DFT results

Formula  System  Method  Remark  Result
atomic B adsorbed on W(110)  -  rev-vdW-DF2  -  q_ads (Bader) -0.75 e; adsorbate-induced work function change, one adsorbate per 1.14 nm² 0.10 eV; highest unscaled harmonic adsorbate frequency ω_max 620 cm-1
CH3C(CH2)NCCH3 adsorbed on the Si-terminated CoSi2(111) surface  -  rev-vdW-DF2  -  q_ads (Bader) -0.61 e; adsorbate-induced work function change, one adsorbate per 1.12 nm² -0.95 eV; highest unscaled harmonic adsorbate frequency ω_max 3147 cm-1
PH3 on NH-covered TiN(111) (θ = 1 ML NH, next-layer N sites)  intact molecule, surface coverage 1.08 nm^-2  r²SCAN+rVV10  an idealized termination  adsorbate net charge from Bader analysis 0.00 e; adsorption-induced work function change 0.01 eV
thiophene adsorbed on diamond(100)-(2×1), with one H on each dimer atom  intact molecule, surface coverage 0.99 nm^-2  r²SCAN+rVV10  -  adsorbate net charge from Bader analysis 0.01 e; adsorbate-induced shift of the vacuum level -0.02 eV
Mo(cyclo[C(CH2CH2)CHCHCHCH])(EtCp) adsorbed on Mo(110)  -  rev-vdW-DF2  -  q_ads (Bader) -2.42 e; adsorbate-induced work function change, one adsorbate per 1.75 nm² -1.17 eV; highest unscaled harmonic adsorbate frequency ω_max 3049 cm-1
PCH3 adsorbed on the Al-terminated θ-CuAl2(001) surface  -  rev-vdW-DF2  -  q_ads (Bader) -1.39 e; adsorbate-induced work function change, one adsorbate per 1.46 nm² -0.29 eV; highest unscaled harmonic adsorbate frequency ω_max 3038 cm-1
atomic F adsorbed on Pt(111), with a quarter layer of O in fcc hollows (2×2)  coverage of 0.94 nm⁻²  r²SCAN+rVV10  the program warned about an electronic state  adsorbate net charge from Bader analysis -0.57 e; adsorption-induced work function change 0.42 eV; adsorbate spin magnetic moment from Hirshfeld partitioning (absolute value) 0.00 μB
NH3 adsorbed on fluorinated monoclinic HfO2(001) with 7.6 bridging F per nm²  intact molecule, surface coverage 0.95 nm^-2  r²SCAN+rVV10  one of several forms of this termination; the surface is metastable, as it has a lower form  adsorbate net charge from Bader analysis 0.11 e; adsorbate-induced shift of the vacuum level -0.82 eV
Cp adsorbed on Rh(111) precovered with 4.0 CO per nm²  A = 1.01 nm²  rev-vdW-DF2  -  q_ads (Bader) 0.04 e; work function change upon adsorption, ΔΦ -0.83 eV; highest unscaled harmonic adsorbate frequency ω_max 3108 cm-1
MoO surface species on an MoSi2(112) slab (tetragonal, Si-terminated)  -  rev-vdW-DF2  -  q_ads (Bader) -0.82 e; adsorbate-induced work function change, one adsorbate per 1.24 nm² 0.07 eV; highest unscaled harmonic adsorbate frequency ω_max 627 cm-1
adsorbed C2H4 on unpassivated Ge(100) with a p(2×2) buckled-dimer reconstruction  intact molecule, surface coverage 0.78 nm^-2  r²SCAN+rVV10  -  adsorbate net charge from Bader analysis -0.54 e; adsorbate-induced shift of the vacuum level -0.28 eV
SiH2Cl2 on Ru(0001) bearing a (2×2) quarter layer of O at hcp sites  intact molecule, surface coverage 0.99 nm^-2  r²SCAN+rVV10  at best metastable, as a reacted form is lower in r2SCAN+rVV10  adsorbate net charge from Bader analysis 0.04 e; adsorption-induced work function change -0.36 eV
CH2OH adsorbed on the Al-terminated Al3Ta(110) surface  -  rev-vdW-DF2  -  q_ads (Bader) -0.86 e; adsorbate-induced work function change, one adsorbate per 1.4 nm² -0.28 eV; highest unscaled harmonic adsorbate frequency ω_max 3598 cm-1
SiMe3(NMe2) adsorbed on fluorinated β-Ga2O3(010), with 2.9 terminal F and 8.7 bridging F per nm²  coverage 0.73 per nm², intact  r²SCAN+rVV10  the surface is metastable, as it has a lower form  adsorbate net charge from Bader analysis 0.30 e; adsorbate-induced shift of the vacuum level -1.19 eV
atomic phosphorus adsorbed on NiAl(110) exposing both Al and Ni atoms  -  rev-vdW-DF2  -  q_ads (Bader) -1.04 e; adsorbate-induced work function change, one adsorbate per 0.94 nm² 0.13 eV; highest unscaled harmonic adsorbate frequency ω_max 273 cm-1
SiI2OC(CH3)(CHC(CH3)(O)) adsorbed on Sc/Si-terminated ScSi(010) (axes c < a < b)  -  rev-vdW-DF2  -  q_ads (Bader) -2.11 e; adsorbate-induced work function change, one adsorbate per 1.6 nm² 0.54 eV; highest unscaled harmonic adsorbate frequency ω_max 3042 cm-1
trisilylamine adsorbed on Si(100)-(2×1), with one Cl on each dimer atom  coverage 0.85 per nm², intact  r²SCAN+rVV10  -  adsorbate net charge from Bader analysis 0.02 e; adsorbate-induced shift of the vacuum level 0.03 eV
cyclo[CCH2CH2CHCHCH2CH2CH] on the Si termination of IrSi(011) (axis setting b < a < c)  -  rev-vdW-DF2  -  q_ads (Bader) -1.18 e; adsorbate-induced work function change, one adsorbate per 1.57 nm² -0.71 eV; highest unscaled harmonic adsorbate frequency ω_max 2990 cm-1
SiH2SiH2 on CsCl-structured RuSi(110), mixed Ru/Si termination  -  rev-vdW-DF2  a bond is so stretched that an adsorbate may be little more than its pieces  q_ads (Bader) 0.54 e; adsorbate-induced work function change, one adsorbate per 0.97 nm² 0.12 eV; highest unscaled harmonic adsorbate frequency ω_max 2097 cm-1
SiH3(NiPr2) on clean NiSi(010) (Pnma setting, b the shortest axis)  intact molecule, surface coverage 0.89 nm^-2  r²SCAN+rVV10  the thin slab distorts; the surface is metastable, as it has a lower form  adsorbate net charge from Bader analysis -0.12 e; adsorption-induced work function change -1.35 eV
CH2CHCHC adsorbed on Si-terminated ZrSi2(021) (axes c < a < b)  -  rev-vdW-DF2  -  q_ads (Bader) -2.33 e; adsorbate-induced work function change, one adsorbate per 0.92 nm² -0.56 eV; highest unscaled harmonic adsorbate frequency ω_max 3077 cm-1
SiH2CH2CHCH2 adsorbed on Ni-terminated δ-Ni2Si(100) (axes b < a < c)  -  rev-vdW-DF2  -  q_ads (Bader) 0.03 e; adsorbate-induced work function change, one adsorbate per 1.05 nm² -0.54 eV; highest unscaled harmonic adsorbate frequency ω_max 3098 cm-1
CH3CH(C)NCHCNCCH2 adsorbed on Ni(111)  -  rev-vdW-DF2  -  q_ads (Bader) -1.27 e; adsorbate-induced work function change, one adsorbate per 0.85 nm² -0.84 eV; highest unscaled harmonic adsorbate frequency ω_max 3051 cm-1
H2O adsorbed on θ-TaN(0001) terminated by a complete layer of NH at the sites of the next N  intact molecule, surface coverage 1.12 nm^-2  r²SCAN+rVV10  an idealized termination  adsorbate net charge from Bader analysis -0.02 e; adsorption-induced work function change 0.39 eV
Al(acac)Cl adsorbed on Al/Sc-terminated Al3Sc(111)  acac: acetylacetonate  rev-vdW-DF2  some starts fell apart, so it may be short-lived  q_ads (Bader) -0.56 e; adsorbate-induced work function change, one adsorbate per 1.16 nm² -0.49 eV; highest unscaled harmonic adsorbate frequency ω_max 3072 cm-1
acetic acid adsorbed on hydroxylated wurtzite ZnO(10-10), with 3.0 terminal OH, 3.0 bridging OH and 3.0 H2O per nm²  intact molecule, surface coverage 0.75 nm^-2  r²SCAN+rVV10  at best metastable, as a reacted form is lower in r2SCAN+rVV10  adsorbate net charge from Bader analysis -0.04 e; adsorbate-induced shift of the vacuum level -0.07 eV
cyclo-C(CH2CH3)(O)CHCCHCH_ads at the Ir(211) surface  -  rev-vdW-DF2  -  q_ads (Bader) -0.73 e; adsorbate-induced work function change, one adsorbate per 1.09 nm² -0.53 eV; highest unscaled harmonic adsorbate frequency ω_max 3059 cm-1
SiCl4 adsorbed on fluorinated anatase TiO2(001), with 4.7 terminal F per nm²  intact molecule, surface coverage 0.78 nm^-2  r²SCAN+rVV10  the real surface's reconstruction is left out  adsorbate net charge from Bader analysis 0.26 e; adsorbate-induced shift of the vacuum level -0.08 eV
SiMe2(NMe2)2 adsorbed on amorphous InGaZnO4 with 6.9 OH per nm²  intact molecule, surface coverage 0.86 nm^-2  r²SCAN+rVV10  one small patch, and a learned potential made the glass; the surface is metastable, as it has a lower form; a bond of the surface opens  adsorbate net charge from Bader analysis 0.17 e; adsorbate-induced shift of the vacuum level -0.40 eV
SiH4 adsorbed on bare 4H-SiC(11-20)  coverage 0.93 per nm², intact  r²SCAN+rVV10  at best metastable, as a reacted form is lower in r2SCAN+rVV10  adsorbate net charge from Bader analysis -0.01 e; adsorbate-induced shift of the vacuum level -0.60 eV
CH/C54-TiSi2(111) (Si-terminated)  -  rev-vdW-DF2  -  q_ads (Bader) -1.78 e; adsorbate-induced work function change, one adsorbate per 1.36 nm² -0.07 eV; highest unscaled harmonic adsorbate frequency ω_max 2965 cm-1
WCl5 adsorbed on a β-Si3N4(0001) surface terminated with 6.0 NH2 nm⁻² and 6.0 NH nm⁻²  intact molecule, surface coverage 0.67 nm^-2  r²SCAN+rVV10  -  adsorbate net charge from Bader analysis -0.21 e; adsorbate-induced shift of the vacuum level 1.21 eV; adsorbate spin magnetic moment from Hirshfeld partitioning (absolute value) 0.99 μB